Relaxed structures from a DFT study of randomly placed Al atoms on Si sites in NiSi2 (Fm-3m); 12.1 per 100 lattice sites, or 18% of the Si sites

They can include metastable forms, forms that only their symmetry keeps from distorting, and reference structures, such as a clean host or a free molecule. Many lattices were held, and may come from another functional. Learned potentials proposed many of the starting structures, and made any amorphous part.

A periodic cell (25 Al, 69 Ni and 113 Si atoms), relaxed in PBEsol with the lattice free:
207
Lattice="5.3904 -8.0844 8.0826 -10.8244 -8.1057 -2.6863 8.1326 -8.0991 -10.823" pbc="T T T"
Si -1.352 -14.845 -12.183
Ni 0.046 -16.123 -10.863
Ni -2.718 -13.535 -10.858
Ni 5.41 -10.787 -10.918
Ni 2.702 -13.462 -10.797
Si 1.315 -17.552 -9.486
Al -1.351 -17.486 -9.454
Si 4.069 -14.872 -9.487
Si -4.036 -14.822 -9.453
Si -1.328 -14.826 -9.466
Si 1.371 -14.839 -9.452
Al -1.345 -12.151 -9.468
Si 4.077 -12.12 -9.482
Al 4.069 -9.448 -9.468
Si 6.751 -9.442 -9.488
Si 1.362 -12.164 -9.429
Ni 2.715 -16.276 -8.203
Ni 5.414 -13.506 -8.172
Ni -0.004 -18.895 -8.131
Ni -2.694 -16.082 -8.074
Ni -5.385 -13.512 -8.073
Ni 0.015 -13.503 -8.097
Ni 2.687 -10.827 -8.079
Ni 8.077 -10.739 -8.102
Ni 5.449 -8.069 -8.073
Ni -2.686 -10.809 -8.038
Al 1.34 -20.26 -6.756
Si 4.035 -20.22 -6.773
Si 1.354 -17.555 -6.776
Si -1.35 -17.548 -6.764
Al 1.395 -14.875 -6.763
Al 4.075 -14.869 -6.797
Si 6.77 -14.832 -6.815
Si -1.33 -12.171 -6.756
Si 4.07 -12.184 -6.785
Si 6.734 -12.114 -6.821
Si 9.465 -12.115 -6.794
Si 1.358 -9.455 -6.777
Si 4.064 -9.451 -6.787
Si -1.368 -9.427 -6.77
Si 4.051 -17.528 -6.747
Si -4.048 -14.846 -6.7
Si -1.309 -14.833 -6.72
Si -6.733 -12.173 -6.724
Si -4.035 -12.157 -6.738
Si 1.36 -12.169 -6.74
Si -4.03 -9.445 -6.749
Si 6.784 -9.415 -6.724
Si 4.097 -6.761 -6.738
Ni 8.071 -13.446 -5.502
Ni -0.03 -10.751 -5.459
Ni 5.368 -10.808 -5.458
Ni 2.706 -18.882 -5.406
Ni 0.028 -16.209 -5.408
Ni 5.512 -16.201 -5.448
Ni -2.688 -13.485 -5.382
Ni 2.763 -13.465 -5.391
Ni -5.359 -10.778 -5.434
Ni -2.684 -8.081 -5.391
Ni 2.707 -8.103 -5.432
Si 1.335 -20.232 -4.078
Si 4.051 -20.228 -4.066
Si 6.755 -20.234 -4.088
Al -1.343 -17.591 -4.079
Si 6.771 -17.55 -4.081
Al 4.063 -17.512 -4.067
Si 9.408 -17.509 -4.078
Si 4.073 -14.877 -4.112
Si 1.358 -14.81 -4.075
Si 6.772 -14.815 -4.113
Al 9.424 -14.826 -4.068
Al 12.152 -14.841 -4.082
Si 6.738 -12.153 -4.101
Si 9.481 -12.161 -4.108
Al -6.786 -12.137 -4.069
Si -1.338 -12.137 -4.064
Al 1.368 -12.117 -4.063
Si -6.757 -9.476 -4.066
Si -4.051 -9.446 -4.07
Si -1.338 -9.445 -4.075
Si 1.348 -9.441 -4.088
Si 4.083 -9.439 -4.075
Al 6.764 -9.432 -4.068
Si 1.345 -6.769 -4.094
Si 4.064 -6.754 -4.074
Si -1.344 -6.736 -4.063
Si 1.353 -4.056 -4.069
Si 1.351 -17.557 -4.033
Si -1.332 -14.874 -4.048
Si -4.058 -14.844 -4.037
Si -4.06 -12.164 -4.032
Si 4.056 -12.114 -4.049
Si -9.48 -9.455 -4.038
Si -4.033 -6.767 -4.022
Ni -2.713 -16.213 -2.783
Ni 5.397 -13.55 -2.782
Ni 8.138 -10.858 -2.793
Ni 2.668 -5.447 -2.773
Ni -0.007 -18.986 -2.679
Ni 5.476 -18.893 -2.721
Ni 8.011 -16.18 -2.702
Ni 2.69 -16.125 -2.703
Ni -5.465 -13.518 -2.741
Ni -0.005 -13.468 -2.715
Ni -2.67 -10.758 -2.749
Ni -8.119 -10.728 -2.69
Ni 2.712 -10.676 -2.707
Ni -5.428 -8.13 -2.739
Ni 0.004 -8.097 -2.741
Ni 5.368 -8.056 -2.685
Ni -2.654 -5.375 -2.732
Ni 10.768 -13.478 -2.631
Si 1.374 -20.256 -1.355
Si -1.367 -17.549 -1.368
Al 1.322 -17.535 -1.356
Si 4.039 -17.546 -1.384
Si 6.743 -17.536 -1.356
Si 1.29 -14.861 -1.355
Si 12.157 -14.857 -1.403
Al -4.068 -14.849 -1.35
Al -1.38 -14.845 -1.353
Si 4.031 -14.817 -1.385
Si 6.733 -14.823 -1.366
Si 9.431 -14.847 -1.363
Al 4.031 -12.154 -1.379
Al -4.075 -12.135 -1.358
Si 1.362 -12.131 -1.388
Al 6.752 -12.145 -1.374
Si -4.061 -9.469 -1.352
Si -1.339 -9.453 -1.38
Si 6.763 -9.48 -1.386
Si 1.371 -9.411 -1.36
Si -1.358 -6.78 -1.372
Si 1.37 -6.775 -1.384
Si -6.735 -6.734 -1.359
Si 4.029 -6.74 -1.354
Si -4.052 -4.066 -1.364
Si -1.324 -4.056 -1.352
Si -6.778 -12.152 -1.349
Si -1.368 -12.158 -1.342
Si 9.421 -12.157 -1.345
Si -9.477 -9.451 -1.306
Si -6.776 -9.428 -1.345
Si 4.074 -9.417 -1.329
Al -4.048 -6.757 -1.343
Si 1.386 -4.071 -1.338
Ni 0.026 -5.489 -0.074
Ni 5.378 -16.179 -0.021
Ni 2.632 -13.544 0.008
Ni -5.463 -10.762 0.019
Ni 0.042 -10.753 -0.049
Ni 5.356 -10.777 0.023
Ni -2.663 -8.156 0.013
Ni 2.704 -8.074 0.017
Ni 0.029 -0.037 0.021
Ni -0.036 -16.199 0.084
Ni -2.713 -13.467 0.065
Ni 8.116 -13.533 0.053
Si -1.387 -17.538 1.349
Si -4.064 -14.841 1.324
Si 4.032 -14.837 1.316
Si 6.731 -14.836 1.32
Si 1.306 -12.178 1.323
Si -4.056 -12.116 1.348
Si 4.017 -12.149 1.302
Si 6.752 -12.118 1.333
Si 9.463 -12.146 1.349
Si -4.06 -9.47 1.335
Si 1.36 -9.428 1.329
Al 6.774 -9.428 1.343
Si -1.347 -6.746 1.327
Al -1.352 -4.048 1.305
Si -1.387 -14.829 1.364
Si 1.308 -14.849 1.362
Si -6.766 -12.145 1.369
Al -1.346 -12.116 1.365
Si -1.339 -9.467 1.359
Si 4.053 -9.433 1.372
Si 1.374 -6.733 1.366
Si 4.075 -6.73 1.359
Al 1.353 -4.035 1.351
Ni 2.639 -10.852 2.638
Ni -2.736 -16.203 2.703
Ni -5.359 -13.492 2.658
Ni 5.382 -13.488 2.66
Ni 8.146 -10.831 2.729
Ni 0.01 -8.095 2.679
Ni 5.365 -8.074 2.739
Ni 2.736 -5.411 2.734
Ni 0.004 -13.53 2.758
Ni -2.733 -10.747 2.75
Si -4.097 -14.851 4.043
Si -1.397 -14.853 4.038
Si -1.381 -12.147 4.044
Si 1.332 -12.144 4.041
Si 4.06 -12.122 4.014
Si 1.333 -9.475 4.024
Al 4.022 -9.468 4.042
Si -1.339 -9.43 4.037
Si 6.744 -9.444 4.031
Si 1.331 -6.715 4.045
Si 4.038 -6.76 4.084
Ni -2.734 -13.488 5.384
Ni -0.023 -10.812 5.378
Ni 5.443 -10.833 5.408
Ni 2.611 -8.128 5.365
Si 4.043 -9.43 6.712

A periodic cell (25 Al, 69 Ni and 113 Si atoms), relaxed in PBEsol with the lattice free:
207
Lattice="8.094 8.0845 -5.3918 -10.8175 8.1074 -2.6995 -0.001 8.1145 13.5232" pbc="T T T"
Si -1.347 14.865 -6.768
Si -4.073 14.861 -6.745
Ni 0.028 10.87 -5.466
Ni -2.673 13.555 -5.447
Al -4.06 9.448 -4.056
Si 6.753 9.447 -4.082
Al -1.359 9.46 -4.088
Si 1.335 9.473 -4.083
Al -6.78 12.137 -4.068
Si 4.044 12.128 -4.07
Al -4.066 12.165 -4.051
Si 4.047 6.749 -4.045
Si 4.049 9.452 -4.03
Si -1.373 12.148 -4.049
Si 1.334 12.142 -4.05
Si -4.081 14.845 -4.019
Si -1.353 14.831 -4.04
Si 1.355 14.836 -4.039
Ni 2.674 5.355 -2.833
Ni -5.459 8.063 -2.673
Ni 5.446 8.135 -2.735
Ni 0.062 8.177 -2.72
Ni -8.142 10.727 -2.664
Ni 2.684 10.804 -2.714
Ni -5.456 13.534 -2.661
Ni 0.008 13.495 -2.702
Ni -2.639 16.191 -2.735
Ni -2.644 10.816 -2.643
Si 1.39 4.046 -1.366
Si -4.052 6.756 -1.359
Al 1.373 6.755 -1.364
Al 4.038 6.76 -1.363
Si 4.049 9.444 -1.364
Si -4.088 9.499 -1.37
Si -6.767 12.158 -1.362
Si 1.358 12.158 -1.358
Si -4.062 4.049 -1.327
Si -1.338 4.075 -1.337
Si -6.76 6.739 -1.341
Al -1.347 6.763 -1.347
Si -9.47 9.416 -1.335
Si -1.328 9.444 -1.342
Si 6.748 9.423 -1.311
Si -6.753 9.45 -1.334
Si 1.349 9.453 -1.335
Si 4.006 12.132 -1.333
Al -4.066 12.161 -1.299
Si -1.354 12.155 -1.318
Si -1.37 14.823 -1.318
Si 1.341 14.835 -1.326
Al -4.058 14.864 -1.304
Si -1.373 17.536 -1.297
Al -4.062 17.563 -1.333
Ni -2.733 2.659 -0.053
Ni 0.078 5.321 0
Ni -5.421 5.4 -0.002
Ni -8.089 8.082 0.004
Ni -2.812 8.149 -0.033
Ni 5.35 10.819 -0.027
Ni 0.056 10.854 -0.011
Ni 2.682 13.486 0.029
Ni -2.725 18.976 0.032
Ni 2.709 8.199 0.054
Ni -5.486 10.77 0.061
Ni -2.612 13.471 0.097
Ni -0.016 16.103 0.051
Ni -5.511 16.272 0.076
Al -1.341 6.748 1.343
Si -4.04 6.752 1.337
Si 1.36 6.755 1.328
Al -1.358 9.456 1.342
Al -9.468 12.145 1.333
Si 6.728 12.142 1.348
Al -1.352 4.034 1.363
Si 1.367 4.026 1.373
Si 4.056 6.797 1.352
Si -6.776 9.435 1.398
Si -9.424 9.458 1.362
Si -4.066 9.467 1.36
Si 1.361 9.492 1.368
Si 4.046 9.482 1.382
Si -1.327 12.125 1.397
Si 1.347 12.148 1.386
Si 4.051 12.149 1.361
Si -6.796 12.161 1.36
Si -4.095 12.16 1.362
Si -6.776 14.84 1.361
Si 1.336 14.82 1.397
Si 4.049 14.833 1.362
Al -4.075 14.863 1.395
Al -1.376 17.547 1.39
Si 1.309 17.537 1.395
Si -4.071 17.562 1.377
Si -1.376 20.266 1.369
Si -1.381 14.854 1.456
Ni 0.005 2.591 2.701
Ni -2.814 5.362 2.724
Ni 2.734 5.427 2.67
Ni -5.389 8.063 2.687
Ni 0.102 8.141 2.722
Ni -8.109 10.793 2.736
Ni -2.762 10.836 2.74
Ni 2.704 10.843 2.738
Ni 0.031 13.457 2.743
Ni 2.708 16.156 2.699
Ni -0.016 18.988 2.735
Ni -2.734 21.625 2.722
Ni -5.479 13.455 2.756
Ni 5.36 13.454 2.754
Ni -2.771 16.253 2.815
Ni -5.408 18.933 2.764
Si -1.345 4.045 4.024
Al -1.359 6.758 4.043
Si -1.377 9.428 4.025
Si -6.789 14.85 4.045
Si 1.356 6.732 4.063
Si -4.054 6.758 4.066
Al -6.76 9.433 4.1
Si -4.102 9.472 4.057
Si 1.361 9.457 4.07
Si 4.048 9.505 4.091
Si -6.789 12.122 4.098
Si -4.096 12.149 4.072
Si -1.38 12.14 4.074
Si 1.347 12.15 4.103
Si 4.052 12.136 4.093
Si 6.745 12.149 4.076
Si -9.454 12.173 4.056
Si -4.082 14.808 4.072
Al -1.369 14.844 4.11
Si 6.725 14.848 4.055
Si 1.322 14.861 4.112
Si 4.047 14.85 4.06
Si -6.755 17.536 4.061
Al 1.327 17.549 4.073
Si -4.078 17.575 4.104
Si -1.361 17.573 4.093
Si -4.073 20.281 4.082
Si -1.379 20.27 4.067
Ni -0.01 5.349 5.414
Ni 2.735 8.137 5.386
Ni -2.79 8.179 5.416
Ni -0.053 10.752 5.373
Ni 2.756 13.505 5.391
Ni -5.429 16.17 5.392
Ni 5.386 16.198 5.419
Ni 2.72 18.93 5.44
Ni -2.729 18.955 5.418
Ni -0.017 21.622 5.402
Ni -5.401 10.838 5.481
Ni -2.761 13.426 5.451
Ni -8.079 13.507 5.455
Ni -0.051 16.247 5.483
Si -4.072 14.837 6.732
Si -6.766 17.516 6.745
Si -4.073 17.549 6.734
Si 1.356 20.278 6.74
Al -1.37 6.767 6.763
Al 1.34 6.767 6.761
Si -1.38 9.446 6.765
Si 1.333 9.446 6.751
Si -4.081 9.472 6.786
Si -4.071 12.147 6.817
Si -1.359 12.124 6.767
Al 1.339 12.115 6.759
Si -6.752 12.178 6.782
Si 4.038 12.161 6.791
Si -1.364 14.806 6.779
Al 1.328 14.849 6.804
Si -9.472 14.87 6.751
Si -6.759 14.862 6.778
Si 4.024 14.866 6.786
Si 6.735 14.861 6.756
Si 4.028 17.546 6.757
Si -1.383 17.582 6.777
Si 1.347 17.552 6.778
Si -4.072 20.281 6.788
Si -1.371 20.276 6.762
Ni -2.758 16.176 8
Ni -5.447 18.87 8
Ni 2.734 10.734 8.119
Ni -2.719 10.8 8.144
Ni -0.056 13.422 8.145
Ni -5.412 13.536 8.134
Ni 5.409 13.531 8.111
Ni -8.117 16.204 8.127
Ni -0.015 8.185 8.196
Ni 2.732 16.25 8.158
Si 1.334 12.123 9.436
Si 4.045 12.148 9.437
Si -4.077 9.45 9.469
Si -1.368 9.495 9.491
Si 1.359 9.475 9.497
Si -6.744 12.172 9.48
Si -4.067 12.172 9.46
Si -1.38 12.156 9.518
Si -9.468 14.868 9.453
Si -6.753 14.878 9.464
Si -4.047 14.887 9.478
Al -1.369 14.872 9.47
Si 1.306 14.862 9.459
Si -6.744 17.576 9.469
Ni -0.001 10.802 10.847
Ni -2.784 13.455 10.832
Si -1.357 9.464 12.164
Si 1.36 9.465 12.166
Ni 0.003 8.099 13.483

A periodic cell (25 Al, 69 Ni and 113 Si atoms), relaxed in PBEsol with the lattice free:
207
Lattice="-2.6875 -13.5117 -0.0024 -10.794 2.7097 -8.1173 5.3838 -2.7064 -13.51" pbc="T T T"
Ni -8.096 -13.506 -21.614
Si -6.744 -12.149 -20.278
Al -6.75 -9.451 -20.278
Si -6.732 -6.76 -20.271
Si -6.749 -4.059 -20.303
Si -4.059 -1.331 -20.257
Ni -5.365 -13.48 -18.954
Ni -5.441 -2.7 -18.959
Ni -8.129 -10.856 -18.907
Ni -5.313 -8.107 -18.937
Ni -2.777 -5.331 -18.937
Si -6.76 -12.179 -17.581
Si -4.03 -12.157 -17.594
Si -6.728 -9.469 -17.614
Si -4.041 -9.446 -17.569
Al -6.744 -6.758 -17.574
Si -4.047 -6.731 -17.572
Al -1.35 -6.732 -17.579
Si -6.759 -4.05 -17.568
Si -4.08 -4.017 -17.572
Si -6.735 -1.331 -17.575
Al -4.059 -1.34 -17.558
Si -1.374 -1.348 -17.563
Si -9.444 -12.16 -17.547
Si -1.381 -4.079 -17.546
Ni -5.409 -10.857 -16.283
Ni -2.704 -13.504 -16.238
Ni -0.047 -10.768 -16.246
Ni -8.087 -8.203 -16.247
Ni -2.71 -8.092 -16.224
Ni -5.361 -5.364 -16.197
Ni 0.019 -5.375 -16.166
Ni -2.688 -2.725 -16.187
Ni -8.055 -2.635 -16.224
Ni -5.438 0.037 -16.176
Si -1.362 -14.858 -14.886
Si -1.322 -12.184 -14.883
Al 1.345 -12.164 -14.879
Si -6.74 -12.143 -14.873
Si -4.025 -12.144 -14.872
Si -9.455 -9.46 -14.867
Si -6.718 -9.461 -14.892
Al -4.041 -9.489 -14.873
Si -1.359 -9.431 -14.872
Al -9.439 -6.774 -14.879
Si -6.757 -6.765 -14.89
Si -4.068 -6.763 -14.871
Si -1.381 -6.737 -14.881
Si -1.362 -4.053 -14.854
Si -6.739 -4.019 -14.906
Si -4.058 -4.043 -14.854
Si -6.741 -1.348 -14.853
Si -4.068 -1.35 -14.867
Si -1.369 -1.326 -14.888
Si -9.445 -12.143 -14.835
Si 1.302 -9.459 -14.845
Si 1.333 -6.754 -14.845
Si 1.339 -4.057 -14.831
Ni -5.393 -13.5 -13.593
Ni 2.736 -5.437 -13.55
Ni -8.025 -5.327 -13.589
Ni -0.047 -2.654 -13.559
Ni -0.023 -13.576 -13.5
Ni -8.059 -10.768 -13.545
Ni -2.599 -10.84 -13.524
Ni 2.714 -10.771 -13.543
Ni -5.401 -8.116 -13.533
Ni -0.058 -8.051 -13.535
Ni -2.726 -5.395 -13.527
Ni -5.42 -2.717 -13.532
Ni -8.114 -0.044 -13.537
Si 1.347 -14.869 -12.164
Si -6.734 -12.153 -12.168
Al -4.023 -12.183 -12.163
Si 1.363 -12.173 -12.189
Al -9.425 -12.148 -12.163
Si -9.456 -9.452 -12.169
Si -4.053 -9.496 -12.198
Si -6.744 -9.446 -12.15
Al -9.464 -6.75 -12.19
Al -6.756 -6.734 -12.168
Si -4.097 -6.737 -12.182
Si -1.39 -6.746 -12.162
Si 1.331 -6.747 -12.159
Si 4.02 -4.058 -12.16
Al -9.44 -4.033 -12.185
Si -6.75 -4.037 -12.152
Si -4.05 -4.036 -12.166
Si -1.357 -4.043 -12.197
Al 1.35 -4.046 -12.183
Si -9.454 -1.356 -12.166
Si 1.335 -1.388 -12.158
Si -6.731 -1.335 -12.157
Al -4.047 -1.335 -12.166
Si -1.369 -1.34 -12.169
Si -1.338 -12.209 -12.149
Si -1.34 -9.465 -12.149
Al 1.333 -9.443 -12.148
Ni -2.79 -8.104 -10.896
Ni 2.744 -8.068 -10.85
Ni -0.049 -5.365 -10.86
Ni -2.655 -13.588 -10.776
Ni 0.01 -10.905 -10.817
Ni -10.822 -10.793 -10.783
Ni -5.391 -10.823 -10.819
Ni -8.136 -8.136 -10.791
Ni -10.857 -5.375 -10.763
Ni -5.36 -5.339 -10.777
Ni -2.661 -2.747 -10.807
Ni 2.727 -2.678 -10.778
Ni -8.059 -2.644 -10.773
Ni -5.399 0.02 -10.748
Si -4.044 -12.186 -9.47
Si -1.342 -12.187 -9.459
Si 1.342 -12.189 -9.46
Si -9.447 -12.142 -9.462
Si -9.431 -9.479 -9.467
Si -4.052 -9.464 -9.459
Al -1.35 -9.459 -9.485
Si 1.349 -9.464 -9.46
Si -12.128 -9.445 -9.461
Si -9.467 -6.755 -9.501
Si -6.747 -6.756 -9.5
Al -1.389 -6.756 -9.465
Al 1.339 -6.755 -9.462
Si -4.035 -6.731 -9.459
Si 1.344 -4.072 -9.484
Si -9.443 -4.046 -9.495
Si -6.745 -4.04 -9.452
Si -4.04 -1.369 -9.502
Si -1.342 -1.396 -9.471
Si -9.426 -1.333 -9.452
Si -6.73 -12.147 -9.441
Al -6.731 -9.455 -9.44
Si -1.349 -4.082 -9.445
Si -4.038 -4.024 -9.441
Si 1.357 -1.377 -9.436
Si -6.739 -1.312 -9.438
Si -9.438 1.369 -9.44
Ni -8.129 -5.43 -8.167
Ni -2.705 -0.084 -8.178
Ni -0.001 -13.541 -8.09
Ni -2.681 -10.863 -8.15
Ni -8.156 -10.817 -8.091
Ni -10.758 -8.142 -8.137
Ni -0.018 -8.103 -8.057
Ni -5.385 -8.017 -8.105
Ni -2.738 -5.344 -8.055
Ni -10.772 -2.692 -8.133
Ni -5.384 -2.651 -8.134
Ni 0.005 -2.728 -8.117
Ni -8.104 0.027 -8.089
Al -4.054 -12.191 -6.757
Si -1.388 -12.197 -6.76
Si -1.354 -9.491 -6.76
Si -9.416 -9.433 -6.77
Si -6.729 -9.446 -6.775
Si -9.434 -6.762 -6.793
Si -1.349 -6.753 -6.763
Si -6.743 -6.726 -6.771
Si 1.361 -6.75 -6.775
Al -6.753 -4.05 -6.771
Si 1.348 -4.07 -6.778
Si -9.43 -4.04 -6.787
Si -1.359 -1.361 -6.77
Si 1.354 -1.403 -6.759
Si -9.468 -1.325 -6.774
Si -6.755 -1.344 -6.755
Si -4.068 -1.32 -6.764
Al -6.739 -12.166 -6.749
Al -4.027 -9.453 -6.75
Si -4.001 -6.776 -6.739
Si -4.08 -4.025 -6.745
Si -1.375 -4.021 -6.746
Si -6.737 1.335 -6.741
Ni -0.011 -5.37 -5.47
Ni -2.643 -13.633 -5.405
Ni -0.072 -10.907 -5.405
Ni -8.09 -8.077 -5.427
Ni -2.634 -8.084 -5.352
Ni -5.33 -5.453 -5.404
Ni -2.755 -2.65 -5.425
Ni -5.449 -0.032 -5.352
Ni -5.457 -10.741 -5.333
Si -6.735 -12.172 -4.053
Al -4.04 -12.175 -4.058
Si -1.37 -12.217 -4.06
Si -1.321 -9.466 -4.053
Si -6.761 -9.41 -4.054
Si -6.747 -6.725 -4.076
Al -1.365 -4.033 -4.05
Si -4.02 -9.458 -4.043
Si -4.02 -6.771 -4.045
Si -1.328 -6.723 -4.046
Si -4.052 -4.046 -4.045
Si -1.356 -1.363 -4.041
Si 1.379 -1.383 -4.037
Si -4.06 -1.338 -4.04
Ni -2.619 -10.824 -2.699
Ni -2.741 -5.418 -2.665
Ni 0.04 -2.677 -2.652
Ni -2.729 -0.035 -2.659
Si -4.027 -12.163 -1.368
Si -1.332 -4.072 -1.37
Si -1.345 -9.467 -1.332
Si -1.36 -6.731 -1.34
Si -1.341 -1.341 -1.349
